Calculated properties

formula; system; theory; remark; result
wurtzite GaN doped with 25% Yb on the cation sites; zero external stress, random alloy modelled by one Ga₃₆Yb₁₂N₄₈ SQS, no domain walls; LDA; not checked against measurements; "stiffness coefficient C11 278 GPa; stiffness coefficient C12 139 GPa; stiffness coefficient C13 123 GPa; stiffness coefficient C33 255 GPa; stiffness coefficient C44 73 GPa"
wurtzite AlN co-doped with Sr (8.33% of cation sites) and Sn (8.33% of cation sites); zero external stress, random alloy modelled by one Al₄₀Sr₄Sn₄N₄₈ SQS, no domain walls; LDA; not checked against measurements; "stiffness coefficient C11 317 GPa; stiffness coefficient C12 131 GPa; stiffness coefficient C13 111 GPa; stiffness coefficient C33 307 GPa; stiffness coefficient C44 90 GPa"
wurtzite Al₀.₇₅Sc₀.₂₅N doped with 8.33% B on the cation sites; single-domain (0001) epitaxial film, -3% biaxial strain, alloy modeled by one Al₃₂Sc₁₂B₄N₄₈ SQS; r2SCAN+rVV10; not checked against measurements; "stiffness coefficient C11 332 GPa; stiffness coefficient C12 164 GPa; stiffness coefficient C13 129 GPa; stiffness coefficient C33 318 GPa; stiffness coefficient C44 79 GPa"
wurtzite polymorph of Ga₀.₇₅Sc₀.₂₅N with 2.08 vacancies per 100 cation sites charge-balanced by 2.08 vacancies per 100 N sites; zero external stress, random alloy modelled by one Ga₃₅Sc₁₂N₄₇ SQS, no domain walls; r²SCAN; not checked against measurements; "stiffness coefficient C11 270 GPa; stiffness coefficient C12 125 GPa; stiffness coefficient C13 101 GPa; stiffness coefficient C33 253 GPa; stiffness coefficient C44 73 GPa"
wurtzite GaN doped with 4.17% B on the cation sites; zero external stress, random alloy modelled by one Ga₄₆B₂N₄₈ SQS, no domain walls; HSE06; not checked against measurements; "stiffness coefficient C11 377 GPa; stiffness coefficient C12 135 GPa; stiffness coefficient C13 99 GPa; stiffness coefficient C33 412 GPa; stiffness coefficient C44 104 GPa"
wurtzite-type Al₀.₇₅Sc₀.₂₅N substituted with beryllium on 6.25% of the cation sites and compensating nitrogen vacancies on 2.08% of the nitrogen sites; zero external stress, random alloy modelled by one Al₃₃Sc₁₂Be₃N₄₇ SQS, no domain walls; PBEsol; not checked against measurements; "stiffness coefficient C11 285 GPa; stiffness coefficient C12 133 GPa; stiffness coefficient C13 119 GPa; stiffness coefficient C33 220 GPa; stiffness coefficient C44 88 GPa"
polar orthorhombic Hf₀.₇₅Zr₀.₂₅O₂ (S.G. 29, Pca21), 6.25% O site vacancies, uncompensated; σ = 0, Hf₂₄Zr₈O₆₀ SQS (one configuration), monodomain, direction 1 = longest axis, direction 3 = +P defined from the fluorite structure; r2SCAN+rVV10; not checked against measurements; "stiffness coefficient C11 383 GPa; stiffness coefficient C22 384 GPa; stiffness coefficient C33 346 GPa; stiffness coefficient C23 121 GPa; stiffness coefficient C13 115 GPa; stiffness coefficient C12 153 GPa"
wurtzite ZnO co-doped with Li (25% of cation sites) and In (25% of cation sites); zero external stress, random alloy modelled by one Zn₂₄Li₁₂In₁₂O₄₈ SQS, no domain walls; PBEsol; "not checked against measurements; the gap is narrow, which makes responses unsure"; "stiffness coefficient C11 138 GPa; stiffness coefficient C12 81 GPa; stiffness coefficient C13 72 GPa; stiffness coefficient C33 104 GPa; stiffness coefficient C44 33 GPa"
Gd,Nb-codoped polar orthorhombic ZrO₂ (Pca2₁) with 3.12% Gd and 3.12% Nb on the cation sites; σ = 0, Zr₃₀GdNbO₆₄ SQS (one configuration), monodomain, direction 1 = longest axis, direction 3 = +P defined from the fluorite structure; LDA; not checked against measurements; "stiffness coefficient C11 393 GPa; stiffness coefficient C22 388 GPa; stiffness coefficient C33 364 GPa; stiffness coefficient C23 132 GPa; stiffness coefficient C13 126 GPa; stiffness coefficient C12 163 GPa"
polar orthorhombic (Pca21) HfO2 with Ca on 3.12% of the cation sites and compensating vacancies on 1.56% of the O sites; (111) film at -3% biaxial strain, one quasi-random Hf31CaO63 cell, single domain, axis 1 the long one and 3 along the polarization as counted from fluorite; LDA; not checked against measurements; "stiffness coefficient C11 462 GPa; stiffness coefficient C22 419 GPa; stiffness coefficient C33 387 GPa; stiffness coefficient C23 145 GPa; stiffness coefficient C13 164 GPa; stiffness coefficient C12 204 GPa"
wurtzite AlN with Lu on 33.3% of the cation sites; (0001) film at 0% biaxial strain, one quasi-random Al32Lu16N48 cell, single domain; PBEsol; not checked against measurements; "stiffness coefficient C11 269 GPa; stiffness coefficient C12 136 GPa; stiffness coefficient C13 125 GPa; stiffness coefficient C33 209 GPa; stiffness coefficient C44 84 GPa"
wurtzite BeO doped with 50% Mg on the cation sites; zero external stress, random alloy modelled by one Be₂₄Mg₂₄O₄₈ SQS, no domain walls; r2SCAN+rVV10; not checked against measurements; "stiffness coefficient C11 241 GPa; stiffness coefficient C12 117 GPa; stiffness coefficient C13 117 GPa; stiffness coefficient C33 190 GPa; stiffness coefficient C44 92 GPa"